With DFT (PBE), we obtain for CoNi$_{2}$As$_{3}$ (Cmc2$_{1}$) a magnetic moment per atom of 0.0 Bohr magnetons per atom.

Calculations on SrVBO$_{4}$ (Ccc2) with r2SCAN meta-GGA yield a magnetic moment per atom of 0.3 Bohr magnetons per atom.

Calculations on Co3Ag3Sb2 (P4mm) with PW91 yield a magnetic moment per atom of 0.4 Bohr magnetons per atom.

With DFT (PBE), we obtain for YFe$_{6}$Ga$_{2}$Ge$_{4}$ (Cmcm) a magnetic moment per atom of 0.7 Bohr magnetons per atom.

With SCAN, we obtain for Pb$_{2}$SbVO$_{6}$ (Amm2) a magnetic moment per atom of 0.2 Bohr magnetons per atom.

With PW91, we obtain for CdMnTe$_{2}$ (Pmmm) a magnetic moment per atom of 0.0 Bohr magnetons per atom.

With LDA (VWN), we obtain for Pt$_{3}$Fe (Cmmm) (+4.5% biaxial strain in the (001) plane, other dimensions held) a magnetic moment per atom of 1.0 Bohr magnetons per atom. When unstrained Pt3Fe (disordered fcc, Fm-3m) is measured, the saturation moment per atom is 1 μB (disordered by cold working, low temperature).

With r2SCAN meta-GGA, we obtain for NiPd (Pm$\bar{3}$m) a magnetic moment per atom of 0.6 Bohr magnetons per atom.